Computed values

## gas-phase reaction TaF4(SMe) → TaF4 + SMe
a collision-limit estimate on r²SCAN-D4//PBE0-D3(BJ) results
remark: not checked against measurements
upper limit of log10 k∞ (k∞ in s⁻¹) at 200 °C: -16.2
upper limit of log10 k∞ (k∞ in s⁻¹) at 300 °C: -10.2
upper limit of log10 k∞ (k∞ in s⁻¹) at 400 °C: -5.9

## single Al atom on free-standing ML 1H-WS$_{2}$ with one empty S column, as adsorbed
r²SCAN+rVV10 results
remark: this method missed its lab check
normal distance to the central plane of the 2D layer: 2.10 Å

## interstitial H in amorphous In-Zn oxide (In:Zn = 1:2), charge -1, with H bonded to Zn at 1.60 Å, Zn at 1.70 Å, and 2.73 Å from the nearest O
r²SCAN results
remark: a learned potential made the glass; this method's wavenumbers just missed their lab check
highest harmonic wavenumber of H: 1582 cm^-1
Bader charge of H: -0.38 e

## clean NiAl(110), surface Al atom (bonded to 6 Ni and 2 Al, and to O of the adsorbate; 0.2 Å above the adsorbate-free surface's top heavy atom) beside intact adsorbed iPrOH, adsorption density 1.08 nm⁻²
RPBE ΔSCF on r²SCAN+rVV10 geometries results
remark: its lab check passed, but had no case like this; its calibration, in a metal, may not carry over
Al 2p3/2 core-electron binding energy (CEBE) from E$_{F}$ on a scale anchored to one measured line: 72.89 eV

## AlN (P6$_{3}$mc, No. 186), aluminum recoil atom, wurtzite, PKA bonded to 4 N, 192-atom supercell at 0 K, recoil direction [0.91 -0.22 -0.69 -1], 48° from the direction to a bonded neighbor, impact parameter 0.9 Å with the N atom 4.3 Å ahead, single trajectory at a PKA energy of 42.8 eV
r²SCAN results
remark: not checked against measurements
stored energy of the relaxed damage: 11.44 eV

## tetragonal HfO$_{2}$:Ce (P42/nmc, Ce at 25% of cations), stress-free, Hf$_{24}$Ce$_{8}$O$_{64}$ SQS supercell, one configuration
LDA results
remark: the same calculation in r2SCAN+rVV10 missed its lab check; the cell is held, and may deform if free; linear only in small fields; functionals disagree widely
mean static dielectric constant at fixed strain: 48.4
smallest principal value of ε$_{r}$^S (static): 25.5
ε$_{2}$^S (static, ε$_{1}$^S ≤ ε$_{2}$^S ≤ ε$_{3}$^S, principal values): 50.6
largest principal static ε$_{r}$ at constant strain: 69.1

## gaseous SeH(NCO), name: hydrido(isocyanato)selenium
PBE0-D3(BJ)//ωB97X-D3(BJ) results
remark: not checked against measurements
vertical IE: 9.20 eV
adiabatic ionisation potential (AIP): 9.04 eV
electron affinity E(optimized neutral) − E(optimized anion): 1.54 eV
first VDE of the corresponding monoanion: 3.31 eV

## Pca2₁ HfO$_{2}$ with 12.5% Sc on cation sites, compensated by vacancies on 3.12% of O sites, (111) epitaxial film, +2% biaxial strain, alloy modeled by one Hf$_{28}$Sc$_{4}$O$_{62}$ SQS
PBEsol results
remark: not checked against measurements
cell length a: 5.240 Å
lattice constant b: 5.058 Å
unit-cell edge c: 5.092 Å

## F-doped (11$\bar{2}$1)[1$\bar{1}$00] symmetric tilt grain boundary in hcp Ru, sitting substitutionally on Ru positions, solute excess counted as 1.19 solute atoms per nm²
r²SCAN + Landauer transport results
remark: this method missed its lab check on pure metals' clean boundaries; may not be converged
ΔRA relative to the clean boundary: 0.124 fΩ m²
AR: 0.520 fΩ m²
average reflection probability R: 44.9 %
G/A (Landauer): 0.8641 ×10¹⁵ S/m²

## one Ag atom on a free-standing trigonal-prismatic (1H) MoS$_{2}$ monolayer with two adjacent S top-bottom pairs missing
RPBE on r²SCAN+rVV10 geometries results
remark: the same calculation in r2SCAN+rVV10 missed its lab check; a lower state that displaces an atom of the sheet isn't counted
E$_{ads}$ at the most favorable site, referenced to the isolated atom, positive for binding: 1.73 eV
energy relative to an adatom on the pristine sheet at its deepest site: -1.57 eV

## the reaction NH3* + F* → NH2* + HF* on Al-terminated γ-TiAl(110)
rev-vdW-DF2 results
remark: not checked against measurements
reaction energy relative to isolated adsorbed species, without coadsorbate interactions: 1.07 eV

## the Σ25 (430)[001] symmetric tilt grain boundary in fcc Cu
r²SCAN + Landauer transport results
remark: this method missed its lab check
AR: 0.0798 fΩ m²
average reflection probability R: 8.52 %
G/A (Landauer): 1.069 ×10¹⁵ S/m²

## 4H-SiC (P63mc), Cu on Si's site, 4H polytype, charge -2, spin 1/2, on the hexagonal site of Si, about Cs symmetry, nucleus: Si with 4 C at 1.81 to 1.91 Å, 3.06 Å from the atom with the most spin, mean of 2 alike
r²SCAN on HSE06 geometries results
remark: the isotropic part lacks core polarization
A$_{iso}$(²⁹Si): -10.7 MHz
²⁹Si anisotropic HFCC A$_{aniso}$ (A∥ = A$_{iso}$ + 2A_aniso): -0.81 MHz

## gaseous SeO(OH)2⁻, doublet, in loosely held pieces, anion of: dihydroxooxoselenium
ωB97X-D3(BJ) results
d$_{min}$(Se–O): 1.666 Å

## gas-phase reaction InHBr2 → InBr2 + H
a collision-limit estimate on ωB97M-V//PBE0-D3(BJ) results
remark: not checked against measurements
upper limit of log10 k∞ (k∞ in s⁻¹) at 200 °C: -14.3
upper limit of log10 k∞ (k∞ in s⁻¹) at 300 °C: -8.9
upper limit of log10 k∞ (k∞ in s⁻¹) at 400 °C: -5.1

## unsupported 5-cation-layer ZrO$_{2}$ (001) slab cleaved from the tetragonal P42/nmc phase, 3.6 x 3.6 x 5.2 Å reference cell for hkl, uncovered surfaces
r²SCAN+rVV10 results
remark: not checked against measurements
bond length averaged over cation layer 1 as counted from each of the two surfaces: 2.053 Å
bond length averaged over cation layer 2 as counted from each of the two surfaces: 2.113 Å
bond length averaged over cation layer 3 as counted from each of the two surfaces: 2.128 Å

## acetylacetone (enol) adsorbed on bare wurtzite ZnO(10-10), adsorbed as the whole molecule, 0.75 per square nanometre
r²SCAN+rVV10 results
remark: at best metastable, as a reacted form is lower in r2SCAN+rVV10
minimum C-Zn distance between adsorbate C and surface Zn: 2.07 Å
minimum O-Zn distance between adsorbate O and surface Zn: 1.96 Å
minimum C-O distance between adsorbate C and surface O: 1.51 Å
shortest H-bond length, O-H···O, measured from the adsorbate's H to the acceptor O: 1.78 Å
largest change in carbon-carbon bond length on adsorption: 0.162 Å
largest change in C–O bond distance upon adsorption: 0.067 Å

## dissociation of adsorbed SiH$_{3}$CH$_{3}$ into adsorbed CH$_{3}$ and adsorbed SiH$_{3}$ on the Ru/Si-terminated (110) surface of CsCl-type RuSi
optB88-vdW//rev-vdW-DF2 results
remark: the same calculation in rev-vdW-DF2 missed its lab check; it probably has a faster way to split
reaction barrier measured from the adsorbed reactant: 1.36 eV
E$_{TS}$ relative to the gas-phase reactant: -0.11 eV

## bare W(110) slab, Mo atom (in ClMoO2; bonded to 2 O and Cl, and to 2 W of the surface) of reacted MoO2Cl2 (split into ClMoO2 (on W) and Cl (on W)), adsorption density 0.88 nm⁻²
RPBE ΔSCF on r²SCAN+rVV10 geometries results
remark: not checked against measurements; other products may be lower; less sure for a transition metal in a compound
ΔBE(Mo 3d5/2) vs. Mo bonded to 2 O and 2 Cl in MoO$_{2}$Cl$_{2}$(g) after adding Φ of the adsorbate-free surface: -6.02 eV

## alpha-TeO$_{2}$ (P4$_{1}$2$_{1}$2, No. 92), Al interstitial defect ($\mathrm{Al_{i}}$)
HSE06 results
remark: a lower state may be missing; the host's gap may be too narrow; this method missed its lab check
(3+/1+) thermodynamic transition level above the valence band edge: 2.18 eV
(3+/1+) thermodynamic transition level below the conduction band edge: 2.03 eV

## Mo(OH)Cl$_{4}$* dissociation to MoOCl$_{4}$* + H* over the hexagonal MoSi$_{2}$(10$\bar{1}$1) surface with Si termination
r²SCAN+rVV10//rev-vdW-DF2 results
remark: this method puts whole depositions too far uphill; the surface itself rearranges
reaction energy relative to isolated adsorbed species, without coadsorbate interactions: -0.42 eV

## clean RuAl(110), surface Ru atom (bonded to 6 Al and 4 Ru, and to 2 C of the adsorbate; 0.2 Å above the adsorbate-free surface's top heavy atom; one of 2 alike) beside intact adsorbed CpH, adsorption density 1.00 nm⁻²
r²SCAN ΔSCF on r²SCAN+rVV10 geometries results
remark: its lab check passed, but had no case like this
Ru 3d5/2 CLS relative to the substrate component: 0.30 eV
initial-state contribution to the Ru 3d5/2 core-level shift relative to the substrate peak: 0.27 eV
Ru 3d5/2 core-level shift from the substrate line (final-state part only): 0.03 eV

## 2×1-reconstructed Si(001), otherwise Cl-terminated, reaction Si4H10(g) → Si2H5* + Si2H5* (dissociative adsorption) at the two atoms of one dimer (bare Si and bare Si), periodic surface cell, 2.36 nm²
r²SCAN+rVV10 results
ZPE contribution to the surface reaction barrier E$_{a}$, referenced to the adsorbed reactant: -0.04 eV
change in the transition-state energy on including ZPE, versus separated reactants: 0.00 eV
ΔZPE_ads before reaction: 0.04 eV
ΔZPE of reaction (separated reactants → product): 0.09 eV

## a-InGaZnO$_{4}$ at a low density of 5.24 g/cm³, Ga atom (bonded to 4 O at 1.82 to 1.85 Å), defect-free, melt-quenched sample 2
r²SCAN with semicore states results
remark: such values missed their lab check; a learned potential made the glass
⁷¹Ga C_Q: -6.4 MHz

## the reaction RhCl(CO)2* → RhCl(CO)* + CO* on Rh(111) precovered with 7.9 CO per nm², 1.01 nm² cell
RPBE//rev-vdW-DF2 results
remark: an adsorbed state may be short-lived
reaction barrier measured from the adsorbed reactant: 0.36 eV

## amorphous hydrogenated silicon nitride (SiN:H) with 20 atomic percent hydrogen (simulation cell Si$_{44}$N$_{62}$H$_{26}$), reaction Si-H + H2S → Si-SH + H2 of one molecule with one Si-H bond, for the bond with the lowest-lying transition state identified
rev-vdW-DF2 on r²SCAN+rVV10 geometries results
remark: barely checked against measurements; the glass is a bond-switching model; probably about 0.2 eV too low, to judge by coupled cluster on molecules
ΔE‡ relative to the molecule's lowest minimum beside the bond: 1.85 eV

## CaTiO$_{3}$ in the perovskite structure with 1 Nb and 1 N substituting for Ti and O, respectively, per 8 f.u., lowest-energy config. found, stress = 0, SG P1, pseudocubic a ≤ b ≤ c
PBEsol on r²SCAN+rVV10 geometries results
remark: not checked against measurements
a-axis Born effective charge averaged over the N atoms: -2.03 e
average Born dynamical charge of N along b: -2.05 e
average c-axis Born charge of nitrogen: -6.45 e

## rock-salt TiC, Ti-site Co ($\mathrm{Co_{Ti}}$)
RPBE results
remark: not checked against measurements
relaxation volume: -3.7 Å3
biaxial strain coefficient of the formation energy, (001) plane, tensile strain positive: 83 meV/%
strain coefficient of the formation energy for uniaxial stress along [100], tension positive: 33 meV/%

## rocksalt-structured Ga$_{0.75}$Sc$_{0.25}$N with substitutional In at a cation fraction of 12.5%, stress-free, Ga$_{30}$Sc$_{12}$In$_{6}$N$_{48}$ SQS supercell, one configuration
HSE06 on r²SCAN+rVV10 geometries results
remark: this method missed its lab check
calculated bandgap (counting any defect levels): 2.51 eV

## S adsorbed on a freestanding phosphorene monolayer
rev-vdW-DF2 results
remark: not checked against measurements
formation enthalpy of the neutral defect relative to α-S: 0.04 eV

## ordered In$_{0.75}$Al$_{0.25}$As (P$\bar{4}$3m, No. 215), Al-site Ga ($\mathrm{Ga_{Al}}$), chemically ordered alloy, elemental reservoirs (Δμ$_{i}$ = 0 for all species)
r²SCAN+rVV10 with HSE06 band edges results
remark: not checked against measurements
formation energy with the Fermi level at midgap: 0.39 eV
lowest-formation-energy charge state at midgap: 0.00 e

## w-CoO(0001) with a bridging OH density of 5.7 × 10¹⁴ cm⁻² (Co native oxide model), reaction H2 → H* + H*, simulation cell cross-section 1.40 nm²
r²SCAN+rVV10 results
remark: not checked against measurements
energy of the adsorbed products relative to the separated reactants: -0.16 eV